First-principles data

compound; space group; system; functional; calculated band gap [eV]
L10 VRh; -; -; M06-SX; 0.00
Ti2Ta2Nb2C3; C2/m; -0.75% uniaxial strain along [100]; DFT-PBEsol; 0.00
Lu₉ZnGa₂; Cmmm, orthorhombic; -; DFT-HSE06; 0.00
MgCl₂ (anhydrous magnesium chloride); -; 2D sheet, under an in-plane biaxial strain of +0.5%; HSE12s; 7.65
InGaAl₄Se₆; Cm, monoclinic; [010]–[001] shear strain: +1.12%; r2SCAN+D3(BJ); 1.97
NbVO₅; P4/nmm, tetragonal; under uniaxial strain of +2% in the [001] direction; GW (G₀W₀@r2SCAN); 3.27
TaMo3Se6Te2; P3m1; -; LAK; 0.00
PdSiP₂; Ima2, orthorhombic; -; DFT-r2SCAN; 0.00